At the DD-PBE0 level, oxygen vacancy in amorphous mixed Ga–Zn oxide, metal ratio Ga:Zn = 2:1 (model 4 (168 atoms/cell), Fermi level at E<sub>C</sub>, reservoir ½O<sub>2</sub>) (remark: a learned potential made the glass; not checked against measurements) shows a site-minimum formation energy, charge +2 of 4.77 eV and a site-minimum formation energy, charge 0 of 3.00 eV. At the r2SCAN + Landauer transport level, aluminum in place of ruthenium at an asymmetric 52.2° Σ75 (3 -4 0)/(2 -11 10) grain boundary in RuAl with the CsCl structure (lowest-energy of the configurations sampled, 5.99 antisite atoms nm⁻²) (remark: this method missed its lab check on pure metals' clean boundaries; includes any change in the boundary's own structure; a lower structure may exist; may depend on the cell's size) shows a ΔRA relative to the clean boundary of 1.36 fΩ m².